Sc4ZnC2Bi(11-20) surface [#187], 6.7 Å film by DFT (PBEsol) -> work function 3.01 eV
LaVO3 [R-3c] by DFT (r2SCAN) (remark: not the ground state) -> electronic DOS in a window of about ±0.4 eV centered on the Fermi energy 0.454 states/eV per atom, near-E_F spin polarization 100 %, maximum local spin moment 1.592 μB [expt.: LaVO3 (phase not stated): ordered moment 1.31 μB (for V, 4.2 K)]
Zn6NiMn [#123], neutral Zn vacancy (VZn) (site 1 of 2), 32-atom cell, from the pure elements by DFT (PBEsol) -> formation energy E_f 1.19 eV
corundum-type V2O3, H atom occupying an O lattice site (H_O), 8.33% H by DFT (r2SCAN) -> lattice constant a 5.003 angstrom, c-axis lattice parameter 13.93 angstrom, ⟨d_NN⟩ (dopant site, 4-fold coordination) 2.052 angstrom, ΔV/V (per-atom volumes) 0.370 %
ordered PbSe0.5Te0.5(100) surface [#141], 9.4 Å film by DFT (PBEsol) -> E_vac − E_VBM 4.41 eV
Zn2MgSrF8(010) surface [#65], 3.5 Å film by vdW-DF -> CBM depth below vacuum 2.93 eV
BiCaBaBr(10-11) surface [#166], 13.5 Å film by optB88-vdW -> E_vac − E_VBM 3.86 eV
Nb2TiAs(100) surface [#82], 10.2 Å film by hybrid DFT (HSE06) -> electronic DOS in a window of about ±0.2 eV centered on the Fermi energy 0.564 states/eV per atom
AlInAsSb(11-20) surface [#160], 6.5 Å film by HISS -> CBM depth below vacuum 4.57 eV
Ir3Pt [I4/mmm] by r2SCAN+SOC -> electronic DOS in a window of about ±0.2 eV centered on the Fermi energy 1.049 states/eV per atom, mean carrier speed at the Fermi energy 4.524 10⁵ m/s
AlNiRuMg(110) surface [#216], 16.8 Å film by optB86b-vdW (remark: doubtful) -> electronic DOS in a window of about ±0.2 eV centered on the Fermi energy 0.604 states/eV per atom
Mo6NbTi [#38], neutral Ti-on-Mo antisite (TiMo) (site 4 of 4), 32-atom cell, from the pure elements by DFT (PBEsol) -> formation energy E_f -0.03 eV
Bi4Rh15NiMg20 [#107] by r2SCAN+SOC -> electronic DOS in a window of about ±0.4 eV centered on the Fermi energy 0.467 states/eV per atom
Hg4BeMgS6 [#8] by optPBE-vdW -> directionally averaged hole effective mass (harmonic mean) 0.330 m_e, mixing energy relative to MgHg2S3 and BeHg2S3 in the Cmc21 structure 6.767 meV atom⁻¹
InLaMgSr(110) surface [#99], 8.4 Å film by DFT (r2SCAN) -> work function 3.10 eV
Pt3S2Se2Te2 [#156], As atom occupying a S lattice site (AsS) (site 2 of 2), 1 in 8 by r2SCAN+SOC -> electronic DOS in a window of about ±0.4 eV centered on the Fermi energy 0.258 states/eV per atom
ZnInLaTe3 [#11] by TM -> directionally averaged hole effective mass (harmonic mean) 0.487 m_e
BeSrSbH [#156], Sn atom occupying a Sb lattice site (SnSb), 1 in 9 by SCAN -> net μ_spin per cell 0.993 μB, maximum local spin moment 0.363 μB
TaHfGe [#129] by DFT (PBEsol) -> volume per atom 17.9 Å³/atom
Ta3W4Cr [P4/mmm], V substituting for W (14-fold site), 1 in 16 by hybrid DFT (HSE06) -> electronic DOS in a window of about ±0.4 eV centered on the Fermi energy 0.527 states/eV per atom
Zn4HgSeTe4 [#160] by DFT (PBEsol) -> C44 18.92 GPa, Poisson's ratio (Voigt–Reuss–Hill average) 0.314, longitudinal wave velocity of the polycrystalline aggregate 3.531 km/s, S-wave velocity of the polycrystalline material 1.837 km/s, elastic Debye temperature θ_D 201.5 K
RuRh2Co2Al5 [Cm], (010) surface, 8.2 Å film by optB86b-vdW (remark: doubtful: it includes the strain energy of another functional's geometry) -> E_surf 2.49 J/m²
In3CuLa(100) surface [#107], 9.0 Å film by WC -> theoretical energy band gap 0.00 eV
TiTa2V3C3 [P3m1], W substituting for V (site 1 of 3), 1 in 12 by optB86b-vdW -> electronic DOS in a window of about ±0.4 eV centered on the Fermi energy 0.635 states/eV per atom
Y3FeAl3Sn2 [P-62m] by DFT (r2SCAN) -> lattice constant a 7.228 angstrom, c-axis lattice parameter 4.285 angstrom
MgRuO4 [P2/c] by MACE-MPA-0 (machine-learned potential) -> bulk elastic modulus 114 GPa
wolframite-type WMgO4 [#13], Sr atom occupying a Mg lattice site (SrMg), 25% Sr by WC -> theoretical maximum gap around the Fermi energy 3.408 eV, theoretical energy gap between occupied and unoccupied states 3.408 eV [expt.: undoped WMgO4 (wolframite, P2/c): band gap 4.06 eV (direct, optical absorption)]
Mg2VI6 [C2/m], sheet, 1 layer by HSE06+D3(BJ) -> net magnetization 0.33 μB per atom
SnIn2SrO6 [#146], neutral In-on-Sn antisite (InSn), 40-atom cell by DFT (PBEsol) -> net μ_spin per cell 1 μB, maximum local spin moment 0.155 μB
SnCu2Au2(100) surface [#127], 13.8 Å film by DFT (LDA) -> electronic DOS in a window of about ±0.2 eV centered on the Fermi energy 0.334 states/eV per atom
CuY2Mg3 [#166] by DFT (r2SCAN) -> lattice constant a 5.851 angstrom, c-axis lattice parameter 14.12 angstrom
AlPtCa, film with its surfaces parallel to the (100) planes, about 7 Å thick by hybrid DFT (HSE06) -> electronic DOS in a window of about ±0.2 eV centered on the Fermi energy 0.559 states/eV per atom